{"formula": "stannite-type copper zinc tin sulphide", "case": "+2.4% biaxial strain in the (100) plane", "xc": "DFT (PBE)", "remark": "doubtful", "strain normal to the (100) plane [%]": -2.999}
{"formula": "Ge2InSbTe5", "sg": "Cm", "case": "+4.5% biaxial strain in the (100) plane", "xc": "DFT (PBE)", "remark": "doubtful", "strain normal to the (100) plane [%]": -0.422}
{"formula": "BaCuPbO4", "sg": "I4mm", "case": "+1.5% biaxial strain in the (100) plane", "xc": "DFT (PBEsol)", "remark": "doubtful", "strain normal to the (100) plane [%]": -1.089}
{"formula": "GeSiN2O", "sg": "Cm", "case": "-0.8% biaxial strain in the (100) plane", "xc": "DFT (PBE)", "strain normal to the (100) plane [%]": 0.382}
{"formula": "Ni2B (dinickel boride)", "sg": "I4/mcm", "case": "+2% biaxial strain in the (100) plane", "xc": "DFT (PBE)", "remark": "doubtful", "strain normal to the (100) plane [%]": -1.743}
{"formula": "Nb2CN", "sg": "Pm", "case": "-2% biaxial strain in the (100) plane", "xc": "DFT (r2SCAN)", "strain normal to the (100) plane [%]": 1.564}
{"formula": "ordered Mg0.5Zn0.5H2O2", "sg": "P2/m", "case": "-2.4% biaxial strain in the (100) plane", "xc": "PBE+D3(BJ)", "strain normal to the (100) plane [%]": 1.252}
{"formula": "Al3Cu3Co", "sg": "Imm2", "case": "+2.25% biaxial strain in the (100) plane", "xc": "DFT (PBEsol)", "remark": "doubtful", "strain normal to the (100) plane [%]": -2.044}
{"formula": "BaPI", "sg": "Cc", "case": "-1.2% biaxial strain in the (100) plane", "xc": "DFT (PBEsol)", "strain normal to the (100) plane [%]": 1.480}
{"formula": "CuCo2Ru", "sg": "Cm", "case": "-3% biaxial strain in the (100) plane", "xc": "DFT (PBE)", "remark": "doubtful", "strain normal to the (100) plane [%]": 1.900}
{"formula": "Nb3AsP2", "sg": "C2", "case": "+1.6% biaxial strain in the (100) plane", "xc": "DFT (r2SCAN)", "strain normal to the (100) plane [%]": -0.989}
{"formula": "SnZrS2Se2", "sg": "Pm", "case": "+1.2% biaxial strain in the (100) plane", "xc": "PBE+D3(BJ)", "remark": "doubtful", "strain normal to the (100) plane [%]": -1.312}
{"formula": "ordered PbS0.5Se0.25Te0.25", "sg": "Pm", "case": "+1.5% biaxial strain in the (100) plane", "xc": "rev-vdW-DF2", "strain normal to the (100) plane [%]": -1.544}